| Formula | Space group | System | Theory | Surface energy γ [J/m^2] |
|---|---|---|---|---|
| silver subfluoride (Ag2F) | P-3m1 | (10-10) surface, 7.6 Å film | DFT (PBE) | 0.66 |
| Ba2P | R-3m | (10-11) surface, 3.9 Å film | SevenNet-0 (machine-learned potential) | 0.37 |